## Pd$_2$NbLi$_3$ (P4/mmm, no. 123)
r2SCAN results
solar absorptance of a flat surface: 31 %
−ε′/ε″ (633 nm): 0.89
power reflection coefficient at 633 nm: 65 %
visible light transmittance of a film 10 nm thick: 37 %
reflectivity difference ΔR between polarisations at λ = 633 nm: 8 points
principal plasma energy ratio ħω_p,mid/ħω_p,max: 1

## Zn$_3$CdSr$_2$P$_4$ (Pm, no. 6)
r2SCAN results
hole effective mass in the heaviest direction: 0.77 mₑ
VB1–VB2 splitting at the VBM: 0.03 eV
minimum energy separation to the next conduction band for states near the CBM: 0.21 eV
smallest energy separation to the next band among states near the valence band maximum: 0.00 eV
energy separation between the CBM and the opposite-spin conduction band edge: 0.00 eV
splitting between the spin-up and spin-down valence band maxima: 0.00 eV

## CaNH (R3m, no. 160)
r²SCAN+rVV10 results
CBM effective mass: 0.48 mₑ

## Ta$_4$Zn$_3$Mg$_5$O$_{18}$ (P3, no. 143)
r²SCAN+rVV10 results
energy relative to the most stable decomposition products: 30 meV per atom
cohesive energy per atom: 6.12 eV per atom

## Hg$_3$I (Cmmm, no. 65)
r²SCAN+rVV10 results
principal plasma energy ratio ħω_p,mid/ħω_p,max: 0.53

## CuCsTeO$_3$ (P2$_1$/m, no. 11)
r2SCAN results
total magnetic moment per atom: 0.0 μB/atom

## antiperovskite TlTi$_3$N
r2SCAN results
cell volume per atom: 15 Å3/atom

## PtLi$_4$H$_6$ (C2/m, no. 12)
r2SCAN results
crystallographic density D$_x$: 3.67 g/cc
energy relative to the most stable decomposition products: 63 meV per atom
cohesive energy per atom: 2.78 eV per atom